tetragonal GaNaSe2 (No. 122) was studied in DFT-PBEsol, where its net magnetization equals 0.00 Bohr magnetons per atom.

Within the Bethe-Salpeter equation (on r2SCAN's bands, from HSE06's gap), GeBrF (P21/c) (gap: HSE06) is found to have an excitation energy of the lowest bright exciton (using the HSE06 band gap) of 3.76 eV.